DFT results

ZrGe5N8 (R-3m) | PET-MAD-S 1.6+D3(BJ) (machine-learned potential) | enthalpy of formation -0.31 eV atom⁻¹
MgMn3STe3 (Amm2) | DFT-HSE06 (remark: not the ground state) | enthalpy of formation -0.86 eV atom⁻¹
CaNiZnSi2 (I-4m2) | MS-B86bl | enthalpy of formation -0.39 eV atom⁻¹
KScPo2 (P63/mmc) | DFT-PBEsol | enthalpy of formation -0.98 eV atom⁻¹
SrYRu2Si2 (P4mm) | BEEF-vdW | enthalpy of formation -0.64 eV atom⁻¹
Zr3NiN (Cmcm) | DFT-HSE06 | enthalpy of formation -1.03 eV atom⁻¹
GeSnS2 (C2/m) | SOGGA11 | enthalpy of formation -0.22 eV atom⁻¹
BaIn4Bi2 (C2/m) | DFT-HSE06 | enthalpy of formation -0.27 eV atom⁻¹
InAlGe2 (P4/mmm) | DFT (LDA) | enthalpy of formation 0.14 eV atom⁻¹
Sr2AgZn (P4/mmm) | DFT-r2SCAN | enthalpy of formation -0.19 eV atom⁻¹
CsScS2 (R-3m) | DFT-r2SCAN | enthalpy of formation -2.00 eV atom⁻¹
InGaPSb (Pmn21) | DFT-r2SCAN | enthalpy of formation -0.26 eV atom⁻¹
BaSr2PbSb2O (I4mm) | SevenNet-0 (machine-learned potential) | enthalpy of formation -1.33 eV atom⁻¹
BaLaTe2 (R-3m) | DFT-PBEsol | enthalpy of formation -1.68 eV atom⁻¹
ZrNi2B2 (I4/mmm) | DFT (LDA) (remark: doubtful: it includes the strain energy of another functional's geometry) | enthalpy of formation -0.75 eV atom⁻¹
K2HgSiSSe3 (Cm) | PBEsol+D3(BJ) (remark: doubtful: it includes the strain energy of another functional's geometry) | enthalpy of formation -0.74 eV atom⁻¹
Mg5CdPt4Au2 (I4/mmm) | MS0 | enthalpy of formation -0.72 eV atom⁻¹
Fe2Ni3Au (P4/mmm) | DFT-PBEsol | enthalpy of formation 0.03 eV atom⁻¹
Cd2Zn4Se4STe (P1) | AM05 (remark: doubtful: it includes the strain energy of another functional's geometry) | enthalpy of formation -0.60 eV atom⁻¹
BaZrAg (P4/nmm) | BLYP (remark: doubtful: it relaxed to a cell whose proportions differ from the given one's by over 8%) | enthalpy of formation -0.04 eV atom⁻¹
AgSbTe (C2/m) | PET-OMat-S (machine-learned potential) | enthalpy of formation -0.05 eV atom⁻¹
TaRuRhAl (I-4m2) | DFT-r2SCAN | enthalpy of formation -0.77 eV atom⁻¹
Mo4Al3 (P6/mmm) | r2SCAN+SOC | enthalpy of formation -0.16 eV atom⁻¹
Y2ScIn2 (Immm) | LAK (remark: doubtful: it includes the strain energy of another functional's geometry) | enthalpy of formation -0.43 eV atom⁻¹